Simulation summary

## ordered Mg0.25Cd0.25Zn0.5S (Pm), neutral sulfur monovacancy (next to 1 Cd, 2 Mg and 1 Zn), calculated in a cell of 32 atoms
GGA-PBE results
mean outward shift of the defect site's first shell of neighbours: -0.219 Å
largest shift of a host atom: 0.835 Å

## GaAl2P3 (C222), neutral gallium monovacancy, calculated in a cell of 24 atoms
GGA-PBEsol results
mean outward shift of the defect site's first shell of neighbours: -0.001 Å
largest shift of a host atom: 0.101 Å

## ordered Ga0.75Al0.25P (Amm2), neutral phosphorus monovacancy (next to 4 Ga), calculated in a cell of 32 atoms
GGA-PBE results
mean outward shift of the defect site's first shell of neighbours: -0.156 Å
largest shift of a host atom: 0.164 Å

## R8 Ge (R-3), neutral Ge vacancy (site 1 of 2), 32-atom cell
GGA-PBE results
mean outward shift of the defect site's first shell of neighbours: -0.036 Å
largest shift of a host atom: 0.738 Å

## KSnP (P63mc), neutral Sn vacancy, 24-atom cell
r²SCAN results
mean outward shift of the defect site's first shell of neighbours: -0.113 Å
largest shift of a host atom: 0.152 Å

## ordered Cd0.5Hg0.5I2 (P-4m2), neutral cadmium monovacancy, calculated in a cell of 24 atoms
PBE+D3(BJ) results
mean outward shift of the defect site's first shell of neighbours: -0.355 Å
largest shift of a host atom: 0.997 Å

## chalcopyrite magnesium silicon phosphide, neutral phosphorus monovacancy, calculated in a cell of 32 atoms
GGA-PBE results
mean outward shift of the defect site's first shell of neighbours: -0.163 Å
largest shift of a host atom: 0.270 Å

## AlB2-type HfB2 (P6/mmm), neutral Hf vacancy, 24-atom cell
r²SCAN results
mean outward shift of the defect site's first shell of neighbours: -0.006 Å
largest shift of a host atom: 0.018 Å

## ordered Mg0.25Cd0.5Zn0.25O (Pm), neutral zinc antisite on the cadmium site (site 1 of 2), calculated in a cell of 32 atoms
GGA-PBEsol results
mean outward shift of the defect site's first shell of neighbours: -0.183 Å
largest shift of a host atom: 0.215 Å

## CdHgTe2 (R3m), neutral Hg vacancy (site 2 of 2), 32-atom cell
GGA-PBEsol results
mean outward shift of the defect site's first shell of neighbours: -0.265 Å
largest shift of a host atom: 0.338 Å

## perovskite barium stannate, neutral tin monovacancy, calculated in a cell of 40 atoms
GGA-PBEsol results
mean outward shift of the defect site's first shell of neighbours: 0.089 Å
largest shift of a host atom: 0.131 Å

## Ge2Si (P3m1), neutral Si-on-Ge antisite (next to 3 Ge and 1 Si), under +4.5% of biaxial strain in the (0001) plane ({111} on the underlying cubic axes), 24-atom cell
GGA-PBEsol results
mean outward shift of the defect site's first shell of neighbours: -0.036 Å
largest shift of a host atom: 0.040 Å

## RbBe2BO3F2 (R32), neutral beryllium monovacancy, calculated in a cell of 36 atoms
r²SCAN results
mean outward shift of the defect site's first shell of neighbours: 0.110 Å
largest shift of a host atom: 0.348 Å

## NbW3S2Se6 (P3m1), neutral selenium monovacancy (site 5 of 6), calculated in a cell of 36 atoms
r²SCAN+D3(BJ) results
mean outward shift of the defect site's first shell of neighbours: -0.051 Å
largest shift of a host atom: 0.052 Å

## ordered Sc0.6Al0.4N (R-3m), neutral nitrogen monovacancy (site 1 of 3), calculated in a cell of 40 atoms
GGA-PBEsol results
mean outward shift of the defect site's first shell of neighbours: 0.063 Å
largest shift of a host atom: 0.078 Å

## 2H-CuInO2 (P63/mmc), neutral Cu vacancy, 32-atom cell
GGA-PBEsol results
mean outward shift of the defect site's first shell of neighbours: 0.080 Å
largest shift of a host atom: 0.170 Å

## AgInCr4Se8 (F-43m), neutral silver antisite on the chromium site, calculated in a cell of 28 atoms
GGA-PBEsol results
mean outward shift of the defect site's first shell of neighbours: 0.138 Å
largest shift of a host atom: 0.216 Å

## W2MoSi6 (C222), neutral silicon monovacancy (next to 1 Mo, 5 Si and 4 W), calculated in a cell of 36 atoms
GGA-PBEsol results
mean outward shift of the defect site's first shell of neighbours: -0.058 Å
largest shift of a host atom: 0.185 Å

## ordered In0.5Al0.5N (Cm), neutral indium monovacancy (site 3 of 3), calculated in a cell of 36 atoms
GGA-PBE results
mean outward shift of the defect site's first shell of neighbours: 0.183 Å
largest shift of a host atom: 0.227 Å

## AlB2-type titanium diboride, neutral boron monovacancy, calculated in a cell of 24 atoms
r²SCAN results
mean outward shift of the defect site's first shell of neighbours: 0.024 Å
largest shift of a host atom: 0.033 Å

## NbAlN2 (P-3m1), neutral niobium monovacancy, biaxial ε_∥ = +2.4%, (0001) plane in the ordered lattice's basis, cell size 36 atoms
GGA-PBE results
mean outward shift of the defect site's first shell of neighbours: 0.030 Å
largest shift of a host atom: 0.616 Å

## W4Se7Te (Pm), neutral Se vacancy (site 4 of 7), 24-atom cell
PBE+D3(BJ) results
mean outward shift of the defect site's first shell of neighbours: -0.078 Å
largest shift of a host atom: 0.118 Å

## Al2AsSb (P3m1), neutral Sb-on-Al antisite (next to 1 As and 3 Sb), 36-atom cell
GGA-PBEsol results
mean outward shift of the defect site's first shell of neighbours: 0.253 Å
largest shift of a host atom: 0.342 Å

## quartz-type germanium dioxide, neutral germanium monovacancy, calculated in a cell of 27 atoms
GGA-PBEsol results
mean outward shift of the defect site's first shell of neighbours: -0.224 Å
largest shift of a host atom: 0.647 Å

## PtCuSn2 (P-6m2), neutral copper monovacancy, calculated in a cell of 32 atoms
GGA-PBEsol results
mean outward shift of the defect site's first shell of neighbours: -0.073 Å
largest shift of a host atom: 0.103 Å

## LiGaAsI (R3m), neutral iodine antisite on the lithium site, calculated in a cell of 28 atoms
GGA-PBE results
mean outward shift of the defect site's first shell of neighbours: 0.329 Å
largest shift of a host atom: 0.995 Å

## ScSi2NbO8 (I-4m2), neutral niobium antisite on the silicon site (site 2 of 2), calculated in a cell of 36 atoms
GGA-PBEsol results
mean outward shift of the defect site's first shell of neighbours: 0.169 Å
largest shift of a host atom: 0.181 Å

## ordered Ge0.5Si2.5N4 (Pm), neutral nitrogen monovacancy (site 1 of 8), calculated in a cell of 28 atoms
GGA-PBE results
mean outward shift of the defect site's first shell of neighbours: -0.075 Å
largest shift of a host atom: 0.200 Å

## Mg5ZnO6 (C2/m), neutral oxygen monovacancy (next to 6 Mg), calculated in a cell of 36 atoms
GGA-PBE results
mean outward shift of the defect site's first shell of neighbours: 0.017 Å
largest shift of a host atom: 0.023 Å

## ordered W0.5Mo0.5S0.5Te1.5 (P3m1), neutral sulfur monovacancy, calculated in a cell of 24 atoms
rev-vdW-DF2 results
mean outward shift of the defect site's first shell of neighbours: 0.020 Å
largest shift of a host atom: 0.117 Å

## HgFeAl4S8 (F-43m), neutral Al vacancy, 28-atom cell
GGA-PBEsol results
mean outward shift of the defect site's first shell of neighbours: 0.048 Å
largest shift of a host atom: 0.159 Å

## Fe2Pt3Co3 (P-4m2), neutral Co vacancy (next to 4 Co, 4 Fe and 4 Pt), 32-atom cell
GGA-PBE results
mean outward shift of the defect site's first shell of neighbours: -0.012 Å
largest shift of a host atom: 0.070 Å